At the r2SCAN meta-GGA level, the (001) surface of Ta2WO6 [P42/mnm] (8.5 Å film) shows a surface energy of 2.03 J m⁻². At the HLE16 level, tetragonal scheelite bismuth vanadate(101) surface (14.0 Å thin film) shows an ionisation energy of 7.55 eV. According to DFT (PBEsol), Ti3VRh4 [I4/mmm] (remark: doubtful: the cell and its end members may not have kept one structure) has a ΔE_mix vs. P4/mmm TiRh and P4/mmm VRh of 27.35 meV atom⁻¹. At the r2SCAN meta-GGA level, a neutral Pt-on-Sc antisite (4-fold site) in Sc6PtSe2 [P-62m] (27-atom cell) shows a D(E) averaged from about 0.4 eV below to about 0.4 eV above EF of 0.822 states/eV per atom.